Within r²SCAN+U, triclinic Ca3Ni4Cr(SO4)8 (space group P-1, No. 2) (remark: the magnetic order is undecided) is found to have a net moment of 0.1 μB per atom.
Within r²SCAN+rVV10, tetragonal magnesium mercury cadmium telluride (MgHg2Cd2Te5) (space group I-4m2, No. 119) is found to have a net moment of 0.0 μB per atom.
Within DFT (r2SCAN), orthorhombic intermetallic LaRhZn (space group Pnma, No. 62) is found to have a net moment of 0.0 μB per atom.
Within r²SCAN+D4, orthorhombic bismuth aluminum selenide (BiAlSe3) (space group Ama2, No. 40) is found to have a net moment of 0.0 μB per atom.
Within r²SCANh, Ti2SiN (space group P63/mmc) is found to have a net moment of 0.0 μB per atom.
orthorhombic Ca2BN (space group Cmcm, No. 63) was studied in DFT (r2SCAN), where its net moment equals 0.0 μB per atom.
zeta-Ta4C3 (space group R-3m) was studied in DFT (r2SCAN), where its net moment equals 0.0 μB per atom.
Within DFT (r2SCAN), monoclinic BaSrLa4Be2O10 (space group P2_1, No. 4) is found to have a net moment of 0.0 μB per atom.